We ran r2SCAN on a (100)-oriented Ag₂S surface in #63 (4.6 Å thick) and found that its valence band maximum below the vacuum level is 5.7 eV.